Crystal	System	Method	Remark	Free-surface segregation energy from a substitutional site in bulk Mo (negative if bound) (solute at its most stable site on either fracture surface) [eV]
Cu impurity at the Sigma 3 (112) symmetric tilt boundary about [1-10] in bcc Mo	one solute per 0.73 nm² of boundary area	r2SCAN	not checked against measurements	-1.14